crystal & symmetry & case & functional & density of electronic states g(E) within roughly 0.4 eV on either side of the Fermi level [states/eV per atom] \\
\hline
In$_4$AuAg & P$\bar{3}$m1, no. 164 & superlattice period 2 + 2 & SOGGA & 0.355 \\
TiZrSeTe$_3$ & Pm, no. 6 & - & rev-vdW-DF2 & 0.446 \\